Simulation summary

C on Si's site near the interface of SiO2 on 4H-SiC(11-20), 2.0 Å into the amorphous SiO2 from interface 2, at a site bonded to 1 C + 3 O
functional: r2SCAN meta-GGA
remark: one site in one model; one charge is only metastable; not converged with the cell's size; the same calculation in HSE06 missed its lab check
E(0/-2) − EV in terms of the 4H-SiC valence band edge: 2.66 eV

gaseous SiHF2, name: difluorosilyl radical
functional: G0W0@ωB97X-D3(BJ)//ωB97X-D3(BJ)
remark: not checked against measurements
IE of occupied level 1, numbered from the top with degenerate levels merged: 9.9 eV
IE of occupied level 2, numbered from the top with degenerate levels merged: 14.3 eV
IE of occupied level 3, numbered from the top with degenerate levels merged: 14.9 eV
IE of occupied level 4, numbered from the top with degenerate levels merged: 15.9 eV
IE of occupied level 5, numbered from the top with degenerate levels merged: 16.3 eV
IE of occupied level 6, numbered from the top with degenerate levels merged: 16.7 eV

perovskite BaZrO3 with 2 Bi for Ba and 1 Ba vacancy in 8 formula units, lowest arrangement found, stress-free, space group P4mm, pseudocubic axes a ≤ b ≤ c
functional: r2SCAN+rVV10
remark: not checked against measurements
lattice parameter a: 4.174 Å
cell parameter along the b axis: 4.174 Å
unit-cell edge length c: 4.189 Å
cell volume divided by the number of formula units: 73.00 Å³
mean bridging-anion bond angle between neighbouring octahedra: 166.6 °

4H-SiC [P6₃mc], substitutional scandium impurity at the silicon site complexed with a substitutional scandium impurity at the silicon site, on the quasi-cubic site of Si and the quasi-cubic site of Si, net spin 0 μB at charge 0 and 1 μB at charge -1, in a metastable form at charge -1
functional: HSE06 hybrid DFT
remark: the spin is unsure; may be a broken-symmetry spin state; such values missed their lab check
luminescence band width at 0 K for capture of an electron by the defect with charge 0: 0.39 eV

alpha-quartz GeO₂, substitutional nitrogen impurity at the oxygen site complexed with a substitutional nitrogen impurity at the oxygen site, charge -1, spin 1/2, about C1 symmetry, nucleus: Ge with 3 O at 1.74 to 1.76 Å and 1 N at 1.81 Å, 1.81 Å from the atom with the most spin
functional: PBEsol on HSE06 geometries
remark: this charge is never the stable one
e²qQ/h of ⁷³Ge: 24.5 MHz
net spin within the atom's Voronoi cell: 0.002 electrons

clean (110) surface of InP, reaction AsH2C(CH3)3(g) → AsHC(CH3)3* + H* (dissociative adsorption; AsHC(CH3)3 goes to the In atom and H to the P atom) at two top atoms that face each other across a trough (bare In and bare P), 1.47 nm² cell
functional: r2SCAN+rVV10
TS bond length of the new As-In bond: 2.68 Å
TS bond length of the new H-P bond: 1.64 Å
saddle-point distance R(As···H) of the bond broken in the reaction: 1.92 Å
transition-state ν_imag (lower bound): 455 1/cm

amorphous In-Ga mixed oxide with a molar In-to-Ga ratio of 3:1, In atom (bonded to 6 O; 2.94 Å from the defect) at an O vacancy holding two H (charge +2; as one H on metal and a hydroxyl; the missing O was bonded to 4 In; nearest metals In at 2.2 Å, In at 2.2 Å, In at 2.2 Å, In at 2.7 Å and In at 3.8 Å)
functional: LAK on r2SCAN geometries
remark: such values missed their lab check, which had only other elements; a learned potential made the glass
¹¹⁵In NQCC (C_Q): 162 MHz

F-43m AlP containing 7.6×10²⁰ cm⁻³ of Zn_Al defects (3.12% of Al sites), periodic array of neutral dopants, at the undoped r2SCAN lattice, no spin-orbit coupling
functional: TASK on r2SCAN geometries
remark: not checked against measurements
penetration of the Fermi level into the valence band of the impurity-free host with as many holes in a uniform negative background: 0.132 eV

Ta₂C [P3̄m1], nitrogen trapped by the tantalum vacancy, N next to 5 Ta and 1 C, host C displaced off the lattice sites
functional: r2SCAN meta-GGA
energy quantum of the softest of the three localised nitrogen vibrations with the host held fixed: 67 meV
N vibrational energy ħω (middle of three modes, frozen host lattice): 72 meV
ħω_max of the three N modes (fixed host): 72 meV

cubic BAs, interstitial platinum diffusion, path: the lowest for long-range travel, charge 0
functional: HSE06 hybrid DFT
remark: not checked against measurements
migration barrier: 1.16 eV
activation volume for migration (positive when the barrier increases with pressure): 5.6 Å³
dE_m/dε for in-plane biaxial strain, (001) plane (ε > 0 in tension, min. over orientations): -112 meV/%
biaxial strain sensitivity of the activation energy for migration, (001) plane, tension positive, signed maximum over orientations: -9 meV/%
min. dE_m/dε over orientations (uniaxial stress ∥ [110], tensile ε > 0): -112 meV/%
maximum strain derivative of the migration barrier over orientations, uniaxial stress along [110] (tensile strain positive): 103 meV/%

lanthanum-doped HfO₂/SiO₂ on (001) silicon, Hf atom (bonded to 6 O at 2.04 to 2.23 Å; 4.7 Å into the amorphous HfO2 from the SiO2/HfO2 interface nearest the channel's lower face) in a stack
functional: HSE06 hybrid DFT
remark: one small model of the interface
ground-state intrinsic atomic orbital charge q_IAO of Hf: 1.59 e

monoclinic HfO2 [P21/c], Sc on Hf's site next to W on Hf's site, in its lowest form at each charge
functional: HSE06 hybrid DFT
remark: the supercell may bias an open shell's anisotropy; not checked against measurements
ΔEf (q = -1, EF = E_VBM) at a hydrostatic volume change ΔV/V0 = -1.5%: -34 meV
ΔEf (q = -1, EF = E_VBM) at a hydrostatic volume change ΔV/V0 = +1.5%: 54 meV
change in defect formation energy at -2% biaxial strain in the (001) plane for charge state -1, with the Fermi level at the VBM: -9 meV
change in defect formation energy at +2% biaxial strain in the (001) plane for charge state -1, with the Fermi level at the VBM: 17 meV
formation energy relative to the unstrained crystal at -1% strain under [100] uniaxial stress, charge -1, Fermi energy at the valence band edge: 32 meV
formation energy relative to the unstrained crystal at +1% strain under [100] uniaxial stress, charge -1, Fermi energy at the valence band edge: -30 meV

rutile TiO2 [P42/mnm], Os on Ti's site, charge 0, spin 1, about D2h symmetry
functional: HSE06 hybrid DFT
integrated spin density summed over all O sites: 0.49 electrons
integrated spin density summed over all Os sites: 1.44 electrons
integrated spin density summed over all Ti sites: 0.07 electrons

H:Si₀.₅Ge₀.₅(100)-2×1 with both atoms of every dimer singly H-terminated, band of the symmetric C-H stretch of CH2 bonded to C and N (one mode per cell) at the reacting site after the step Si-H* + Hf(NEtMe)4 → Si-Hf(NEtMe)3* + HNEtMe, 1.2 nm² cell
functional: GGA-PBEsol
remark: one random arrangement of the alloy; the product may have lower forms
average length of the stretching bonds: 1.116 Å

amorphous In-Ga oxide (In:Ga = 1:5), O atom (bonded to 1 In and 2 Ga; 2.67 Å from the defect) at an O vacancy (charge 0; the missing O was bonded to 3 Ga; nearest metals Ga at 1.9 Å, Ga at 2.2 Å, Ga at 2.4 Å, Ga at 2.6 Å and Ga at 3.9 Å)
functional: HSE06 on r2SCAN geometries
remark: such values missed their lab check; a learned potential made the glass
nuclear quadrupole coupling constant C_Q of ¹⁷O: 2.03 MHz

an extra In atom in amorphous LaAlO3, charge +1, Fermi level at mid-gap, mean over cells' lowest sites
functional: PBEsol on r2SCAN geometries
remark: not checked against measurements; a learned potential made the glass
incorporation energy with respect to bulk In: 0.97 eV
E_sol (ref. free In atom): -1.75 eV

bare (110)-oriented surface of rutile-structured SnO₂, O atom (in C5H7O2; bonded to C, and to Sn of the surface; one of 2 alike) of reacted acetylacetone (enol) (split into C5H7O2 (on Sn) and H (on O)), coverage 0.78 per nm²
functional: r2SCAN ΔSCF on r2SCAN+rVV10 geometries
remark: its lab check passed, but had no case like this; other products may be lower
binding energy Eb of the oxygen 1s level with respect to the vacuum level of the surface without adsorbates (calibrated to one measured line): 537.73 eV
ΔBE(O 1s) vs. the substrate peak: 0.79 eV
initial-state component of the O 1s binding energy shift with respect to the substrate line: -0.01 eV
O 1s XPS shift due to final-state effects, measured from the substrate's own peak: 0.80 eV

the gas-phase dissociative ionization e⁻ + LaCp2H → LaCp2⁺ + H + 2 e⁻
functional: B2GP-PLYP-D3(BJ)//ωB97X-D3(BJ)
remark: not checked against measurements
thermochemical threshold at 0 K: 7.42 eV

B diffusion along the coincidence interface of Ru(0001) with β-Si3N4(0001), matched at 25:3 surface cells, rotated by 30°, Si3N4 strained by 2.6% and 2.6%
functional: GGA-PBEsol
remark: the same calculation in r2SCAN missed its lab check; an idealized interface
B_i migration barrier, [21̄1̄0] direction: 1.95 eV
B_i migration barrier, [011̄0] direction: 1.95 eV

wurtzite GaN, substitutional magnesium impurity at the gallium site complexed with a gallium vacancy, net spin 2 μB at charge 0 and 3 μB at charge -1, in a metastable form at charge 0
functional: HISS
remark: may be a broken-symmetry spin state; the spin is unsure; such values missed their lab check
Franck–Condon relaxation energy in charge state 0 after a vertical transition from charge state -1: 0.71 eV
Huang-Rhys parameter for charge state 0, from the relaxed geometry of charge state -1: 18
effective phonon energy at charge 0, 0/-1 configuration coordinate: 36 meV
Franck–Condon relaxation energy in charge state -1 after a vertical transition from charge state 0: 0.64 eV
Huang-Rhys parameter for charge state -1, from the relaxed geometry of charge state 0: 15
effective phonon energy at charge -1, 0/-1 configuration coordinate: 36 meV

H diffusion in bulk hcp Ti
functional: r2SCAN meta-GGA
remark: this method missed its lab check
relative energy of substitutional H, referenced to the most stable H state there: 2.06 eV
E(H_i) − E(most stable H state there): 0.00 eV

Ti₂N [P4₂/mnm], anti-rutile-type structure, in shear on (010) along [001], other stresses relaxed
functional: RPBE
remark: the same calculation in r2SCAN missed its lab check
theoretical shear strength at the first true-stress peak: 19.4 GPa

inward migration of atomic fluorine at the (111) surface of palladium, the most weakly bound atom of an adsorbed layer of 10.1 F atoms/nm² (6 per cell), with the others left on the surface, from its most stable site on the surface to that up to 2.15 Å deep
functional: r2SCAN+rVV10 on rescaled rev-vdW-DF2 geometries
remark: not checked against measurements; metastable, as a structure with a displaced host atom lies lower; the saddle leads to a state with a displaced host atom; not the effective barrier, as the route passes a lower minimum that would trap the atom
energy of the saddle point relative to the starting site, without zero-point energy: 0.41 eV

Br2 adsorbed on bare monoclinic ZrO2(-111), coverage 0.75 per nm², intact
functional: r2SCAN+rVV10
remark: at best metastable, as a reacted form is lower in r2SCAN+rVV10
shortest Br(adsorbate)-Zr(surface) bond length: 2.77 Å
maximum change in Br–Br bond length upon adsorption: 0.085 Å